Computed values

ordered Hf₀.₅Zr₀.₅ (space group No. 166)
functional: PET-OMAD-S (machine-learned potential)
remark: without LO-TO splitting
highest phonon wavenumber at q = 0 (without LO–TO splitting): 121 cm-1

MoN₃Nb₂ (space group No. 187), sulfur replacing nitrogen (next to 3 Mo and 3 Nb), 1 of 12 replaced
functional: LAK
density of states within about 0.4 eV of the Fermi energy: 0.325 states/eV per atom

ordered In₀.₂₅Ga₀.₇₅As₀.₅Sb₀.₅ (space group No. 156)
functional: DFT-HSE06
calculated energy gap: 0.00 eV

Fe3Co2Ni (space group P4/mmm)
functional: DFT-PBE
unit-cell edge length a: 2.882 angstrom
cell length c: 8.328 angstrom

(100) FeNiSi₂Y surface (space group No. 119), 3.8 Å thick film
functional: DFT-PBEsol
remark: doubtful
surface energy: 2.20 J m⁻²

SnSiGe2 (space group P3m1), (11-20) surface, 8.2 Å film, hydrogen-capped
functional: DFT-PBEsol
centre-to-centre vertical distance between the film's highest and lowest atoms other than hydrogen: 6.302 angstrom
shortest distance between non-H atoms: 2.406 angstrom

CMg₂OSr (space group No. 156)
functional: vdW-DF-cx
remark: doubtful: it includes the strain energy of another functional's geometry
E_form: -0.86 eV/atom

ordered CdS₀.₈Se₀.₂ (space group No. 44)
functional: DFT-r2SCAN
E_form: -0.78 eV/atom

(001) rutile-type O₂Si surface, 6.7 Å thick film
functional: HSE06@PBE
electron affinity χ: 3.87 eV
expt.: O2Si (amorphous): electron affinity = 0.9 eV (298 K)

CdHgSTe (space group R3m), Cl substituting for Te, 1 in 7
functional: rev-vdW-DF2
remark: doubtful: it includes the strain energy of another functional's geometry
ΔE_sub: -1.23 eV

rhombohedral graphite (C) (space group R-3m), sheet, 3 layers
functional: vdW-DF
cleavage energy: 0.66 J m⁻²

ordered SnSe₀.₇₅S₁.₂₅ (space group No. 8), 2D sheet, 1-layer-thick film
functional: PBE+D3(BJ)
E_form: -0.38 eV/atom